{"compound": "amorphous mixed oxide of indium, gallium and zinc in the atomic proportions 1:1:4", "system": "O atom (neighbours Zn at 1.94 Å (which has 4 O), Zn at 1.96 Å (4 O), Zn at 1.97 Å (4 O), Zn at 2.05 Å (5 O)), defect-free, melt-quenched sample 4, broadened by 1 eV, energy scale aligned to the experimental peak of ZnO", "method": "LAK with a full core hole on r²SCAN geometries", "remark": "such values missed their lab check; a learned potential made the glass", "O K-edge onset energy (σ = 0.25 Mb) [eV]": 531.81, "O K-edge XAS centroid (528–548 eV) [eV]": 538.71, "energy position of peak 1 of 3 in the O K-edge X-ray absorption near-edge structure [eV]": 534.1, "O K-edge absorption peak energy (2nd of 3 peaks) [eV]": 539.0, "position of the 3rd of 3 oxygen K-edge X-ray absorption peaks [eV]": 545.9}